First-principles data

Task: estimate the HSE06 on r2SCAN geometries result for an O atom (bonded to 3 Ga; 2.48 Å from the defect) at interstitial H (charge -1; as a hydroxyl; nearest metals Ga at 2.4 Å, Ga at 2.5 Å, Ga at 2.5 Å, Ga at 2.6 Å and Ga at 2.9 Å) in amorphous Ga₂O₃ (a-Ga₂O₃) (remark: such values missed their lab check; a learned potential made the glass; metals trap two of the electrons, and in HSE06 such forms are almost never as stable as charge +1; the sign means little, as η is near 1).
Answer: quadrupole coupling C_Q of ¹⁷O 4.18 MHz

Task: estimate the r2SCAN with semicore states result for an O atom (bonded to 3 In and 1 Ga at 1.88 to 2.48 Å) in In-Ga-Zn oxide (amorphous, 2:2:1 metal atomic ratio) (defect-free, quenched sample 5) (remark: such values missed their lab check; a learned potential made the glass).
Answer: quadrupole coupling C_Q of ¹⁷O -3.66 MHz

Task: estimate the DFT-r2SCAN result for an O atom (bonded to 2 In, 1 Ga and 1 Zn; 3.51 Å from the defect) at interstitial H (charge -1; as H on metal; nearest metals In at 1.7 Å, Zn at 1.9 Å, Ga at 2.3 Å, Ga at 2.9 Å and In at 3.3 Å) in amorphous In-Ga-Zn oxide (In:Ga:Zn = 1:3:2) (remark: such values missed their lab check; a learned potential made the glass; usually not the lowest form at this charge).
Answer: quadrupole coupling C_Q of ¹⁷O -2.78 MHz and field-gradient asymmetry η 0.27

Task: estimate the HSE06 on r2SCAN geometries result for an O atom (bonded to 1 Ga and 2 Zn; 3.28 Å from the defect) at an O vacancy holding one H (charge +1; as H on metal; the missing O was bonded to 4 Zn; nearest metals Zn at 1.8 Å, Zn at 1.9 Å, Zn at 1.9 Å, Zn at 2.7 Å and Ga at 3.8 Å) in amorphous oxide of Ga and Zn in the atomic ratio 1:5 (remark: such values missed their lab check; a learned potential made the glass).
Answer: quadrupole coupling C_Q of ¹⁷O 4.46 MHz

Task: estimate the HSE06 on r2SCAN geometries result for an O atom (bonded to 2 In and 1 Ga; 3.09 Å from the defect) at an O vacancy (charge 0; the missing O was bonded to 2 In and 1 Ga; nearest metals In at 2.4 Å, In at 2.5 Å, Ga at 3.1 Å, Ga at 3.4 Å and In at 3.5 Å) in InGaZnO₄ (amorphous, low density, 5.24 g/cm³) (remark: such values missed their lab check; a learned potential made the glass).
Answer: quadrupole coupling C_Q of ¹⁷O 5.39 MHz

Task: estimate the DFT-r2SCAN result for an O atom (bonded to 2 In and 1 Ga; 1.63 Å from the defect) at interstitial H (charge -1; as a hydroxyl; nearest metals In at 2.5 Å, Ga at 2.5 Å, In at 2.6 Å, In at 2.6 Å and In at 2.9 Å) in amorphous In-Ga oxide (In:Ga = 2:1) (remark: such values missed their lab check; a learned potential made the glass; it may ionize in a larger cell; metals trap two of the electrons, and in HSE06 such forms are almost never as stable as charge +1; includes a lasting rearrangement of the glass).
Answer: quadrupole coupling C_Q of ¹⁷O 4.60 MHz and field-gradient asymmetry η 0.43

Q: What does DFT-r2SCAN give for an O atom (bonded to 1 In, 2 Ga and 1 Zn at 1.83 to 2.37 Å) in In-Ga-Zn oxide (amorphous, 2:3:1 metal atomic ratio) (defect-free, quenched sample 1) (remark: such values missed their lab check; a learned potential made the glass)?
A: The quadrupole coupling C_Q of ¹⁷O is 4.16 MHz and the field-gradient asymmetry η is 0.63.

Q: What does LAK on r2SCAN geometries give for an O atom (of a hydroxyl; neighbours Zn at 2.03 Å (which has 4 O), Zn at 2.05 Å (4 O), Zn at 2.17 Å (3 O); H at 0.966 Å; 0.97 Å from the defect) at an O vacancy holding two H (charge +2; as one H on metal and a hydroxyl; the missing O was bonded to 1 In, 2 Ga and 1 Zn; nearest metals Zn at 1.8 Å, In at 2.0 Å, Ga at 2.4 Å, Ga at 2.8 Å and Ga at 3.2 Å) in In-Ga-Zn oxide (amorphous, 1:2:1 metal atomic ratio) (remark: such values missed their lab check; a learned potential made the glass; includes a lasting rearrangement of the glass)?
A: The quadrupole coupling C_Q of ¹⁷O is -7.13 MHz and the field-gradient asymmetry η is 0.23.

Q: What does LAK on r2SCAN geometries give for an O atom (bonded to 4 In; 2.90 Å from the defect) at an O vacancy holding two H (charge +2; as one H on metal and a hydroxyl; the missing O was bonded to 2 In, 1 Ga and 1 Zn; nearest metals Ga at 1.9 Å, Zn at 2.4 Å, In at 2.7 Å, In at 3.0 Å and In at 3.7 Å) in In-Ga-Zn oxide (amorphous, 3:2:1 metal atomic ratio) (remark: such values missed their lab check; a learned potential made the glass; the sign means little, as η is near 1)?
A: The quadrupole coupling C_Q of ¹⁷O is 2.45 MHz.

Task: estimate the r2SCAN with semicore states result for an O atom (bonded to 1 Ga and 3 Zn at 1.92 to 2.02 Å) in amorphous In-Ga-Zn oxide (In:Ga:Zn = 1:1:2) (defect-free, quenched sample 3) (remark: such values missed their lab check; a learned potential made the glass).
Answer: quadrupole coupling C_Q of ¹⁷O 0.97 MHz

Task: estimate the DFT-r2SCAN result for an O atom (bonded to 2 In and 1 Ga; 3.63 Å from the defect) at interstitial H (charge +1; as a hydroxyl; nearest metals In at 2.5 Å, In at 2.7 Å, In at 2.7 Å, Ga at 2.8 Å and Ga at 2.9 Å) in amorphous oxide of In and Ga in the atomic ratio 3:1 (remark: such values missed their lab check; a learned potential made the glass; includes a lasting rearrangement of the glass).
Answer: quadrupole coupling C_Q of ¹⁷O 4.71 MHz and field-gradient asymmetry η 0.09

Task: estimate the HSE06 on r2SCAN geometries result for an O atom (bonded to 2 In and 1 Zn at 1.94 to 2.14 Å) in In-Ga-Zn oxide (amorphous, 3:1:2 metal atomic ratio) (defect-free, quenched sample 5) (remark: such values missed their lab check; a learned potential made the glass; the sign means little, as η is near 1).
Answer: quadrupole coupling C_Q of ¹⁷O -6.02 MHz

Q: What does LAK on r2SCAN geometries give for an O atom (bonded to 2 In and 2 Zn; 2.88 Å from the defect) at interstitial H (charge +1; as a hydroxyl; nearest metals Zn at 2.3 Å, Zn at 2.4 Å, Zn at 2.4 Å, In at 2.5 Å and Zn at 2.6 Å) in In-Ga-Zn oxide (amorphous, 1:1:4 metal atomic ratio) (remark: such values missed their lab check; a learned potential made the glass; includes a lasting rearrangement of the glass)?
A: The quadrupole coupling C_Q of ¹⁷O is 2.67 MHz.

Q: What does HSE06 on r2SCAN geometries give for an O atom (bonded to 1 Ga and 3 Zn at 1.84 to 2.11 Å) in In-Ga-Zn oxide (amorphous, 2:1:3 metal atomic ratio) (defect-free, quenched sample 2) (remark: such values missed their lab check; a learned potential made the glass)?
A: The quadrupole coupling C_Q of ¹⁷O is -2.70 MHz.

Task: estimate the DFT-r2SCAN result for an O atom (bonded to 1 In and 3 Zn; 2.99 Å from the defect) at an O vacancy holding one H (charge -1; as H on metal; the missing O was bonded to 1 Ga and 3 Zn; nearest metals Zn at 1.4 Å, Zn at 1.4 Å, Zn at 1.6 Å, Zn at 3.4 Å and Zn at 3.4 Å) in In-Ga-Zn oxide (amorphous, 1:3:6 metal atomic ratio) (remark: such values missed their lab check; a learned potential made the glass; metals trap two of the electrons, and in HSE06 such forms are almost never as stable as charge +1; the sign means little, as η is near 1).
Answer: quadrupole coupling C_Q of ¹⁷O -1.93 MHz and field-gradient asymmetry η 0.98

Q: What does r2SCAN with semicore states give for an O atom (bonded to 3 Ga at 1.87 to 1.98 Å) (the higher in coupling of 2 such) in amorphous oxide of In and Ga in the atomic ratio 1:5 (defect-free, quenched sample 1) (remark: such values missed their lab check; a learned potential made the glass)?
A: The quadrupole coupling C_Q of ¹⁷O is 7.12 MHz.

Task: estimate the DFT-r2SCAN result for an O atom (bonded to 3 In and 1 Zn; 3.80 Å from the defect) at interstitial H (charge +1; as a hydroxyl; nearest metals Zn at 2.4 Å, Zn at 2.5 Å, Zn at 2.6 Å, Zn at 2.6 Å and Zn at 2.7 Å) in amorphous oxide of In and Zn in the atomic ratio 1:5 (remark: such values missed their lab check; a learned potential made the glass; includes a lasting rearrangement of the glass; the sign means little, as η is near 1).
Answer: quadrupole coupling C_Q of ¹⁷O -2.51 MHz and field-gradient asymmetry η 0.97

Task: estimate the DFT-r2SCAN result for an O atom (bonded to 1 In and 3 Zn; 3.22 Å from the defect) at an O vacancy (charge +2; the missing O was bonded to 3 In and 1 Zn; nearest metals In at 2.1 Å, In at 2.2 Å, Zn at 2.3 Å, In at 2.7 Å and Zn at 3.2 Å) in amorphous oxide of In and Zn in the atomic ratio 2:1 (remark: such values missed their lab check; a learned potential made the glass; includes a lasting rearrangement of the glass; the sign means little, as η is near 1).
Answer: quadrupole coupling C_Q of ¹⁷O -2.12 MHz and field-gradient asymmetry η 0.97

Q: What does DFT-r2SCAN give for an O atom (bonded to 1 In, 1 Ga and 2 Zn; 3.00 Å from the defect) at an O vacancy holding two H (charge +2; as one H on metal and a hydroxyl; the missing O was bonded to 2 In and 1 Zn; nearest metals In at 2.0 Å, In at 2.1 Å, Zn at 2.3 Å, In at 3.2 Å and Zn at 3.3 Å) in In-Ga-Zn oxide (amorphous, 5:1:3 metal atomic ratio) (remark: such values missed their lab check; a learned potential made the glass)?
A: The quadrupole coupling C_Q of ¹⁷O is -1.85 MHz and the field-gradient asymmetry η is 0.50.

Task: estimate the LAK on r2SCAN geometries result for an O atom (bonded to 2 In and 2 Zn at 1.94 to 2.31 Å) in In-Ga-Zn oxide (amorphous, 2:1:2 metal atomic ratio) (defect-free, quenched sample 1) (remark: such values missed their lab check; a learned potential made the glass).
Answer: quadrupole coupling C_Q of ¹⁷O -1.80 MHz

Q: What does LAK on r2SCAN geometries give for an O atom (bonded to 1 In, 1 Ga and 2 Zn; 2.76 Å from the defect) at an O vacancy (charge 0; the missing O was bonded to 2 In and 1 Ga; nearest metals Ga at 1.6 Å, In at 1.9 Å, In at 2.6 Å, Zn at 2.7 Å and Zn at 2.9 Å) in In-Ga-Zn oxide (amorphous, 2:1:1 metal atomic ratio) (remark: such values missed their lab check; a learned potential made the glass)?
A: The quadrupole coupling C_Q of ¹⁷O is -1.46 MHz.

Task: estimate the HSE06 on r2SCAN geometries result for an O atom (bonded to 4 In; 3.77 Å from the defect) at interstitial H (charge +1; as a hydroxyl; nearest metals Ga at 2.5 Å, Zn at 2.6 Å, In at 2.7 Å, In at 2.9 Å and In at 3.1 Å) in In-Ga-Zn oxide (amorphous, 3:1:1 metal atomic ratio) (remark: such values missed their lab check; a learned potential made the glass).
Answer: quadrupole coupling C_Q of ¹⁷O -2.30 MHz

Task: estimate the DFT-r2SCAN result for an O atom (bonded to 1 Ga and 3 Zn; 3.05 Å from the defect) at interstitial H (charge +1; as a hydroxyl; nearest metals Zn at 2.3 Å, Ga at 2.4 Å, Ga at 2.8 Å, Zn at 3.0 Å and Zn at 3.1 Å) in amorphous oxide of Ga and Zn in the atomic ratio 1:2 (remark: such values missed their lab check; a learned potential made the glass; includes a lasting rearrangement of the glass).
Answer: quadrupole coupling C_Q of ¹⁷O -3.06 MHz and field-gradient asymmetry η 0.69

Q: What does HSE06 on r2SCAN geometries give for an O atom (bonded to 4 Zn; 2.67 Å from the defect) at an O vacancy holding one H (charge +1; as H on metal; the missing O was bonded to 2 In and 2 Zn; nearest metals Zn at 1.8 Å, In at 2.2 Å, In at 2.4 Å, Zn at 2.6 Å and Zn at 3.0 Å) in amorphous oxide of In and Zn in the atomic ratio 1:3 (remark: such values missed their lab check; a learned potential made the glass)?
A: The quadrupole coupling C_Q of ¹⁷O is -2.76 MHz.